Simulation summary

BuNH2 adsorbed on α-cristobalite SiO2(101) with 4.9 single silanols per nm², molecularly adsorbed at 0.61 per nm² by r2SCAN+rVV10 → shortest hydrogen bond (O-H···N, from the surface's H to the acceptor) 1.50 Å, largest change in C-N bond length on adsorption 0.017 Å
HCOOH on hydroxylated α-Al2O3(0001) with 15.3 bridging OH per nm², molecularly adsorbed at 0.73 per nm² by r2SCAN+rVV10 → shortest hydrogen bond (O-H···O, from the adsorbate's H to the acceptor) 1.43 Å, largest change in O-H bond length on adsorption 0.095 Å, largest change in C-O bond length on adsorption -0.042 Å, largest change in C-H bond length on adsorption 0.003 Å
benzotriazole adsorbed on β-Si3N4(0001) with 6.0 NH2 and 6.0 NH per nm², molecularly adsorbed at 0.67 per nm² by r2SCAN+rVV10 → shortest hydrogen bond (N-H···N, from the adsorbate's H to the acceptor) 1.83 Å, largest change in N-H bond length on adsorption 0.038 Å
CH2F2 adsorption on OH- and H-covered Si(100)-2×1, one OH and one H per dimer, all OH on the same side of the row, molecularly adsorbed at 0.85 per nm² by r2SCAN+rVV10 → shortest hydrogen bond (O-H···F, from the surface's H to the acceptor) 1.98 Å, largest change in C-F bond length on adsorption 0.013 Å, largest change in C-H bond length on adsorption -0.005 Å